First-principles data

When an ultrathin sheet of ScTeCl is calculated with PBEsol, the EA is 4.97 eV.